Simulation summary

Compound & Symmetry & Theory & Remark & N(E) within ~0.2 eV of E_F [states/eV per atom] \\
\hline
cubic intermetallic SrAl5 & F-43m, no. 216 & HSE06 & doubtful & 0.584 \\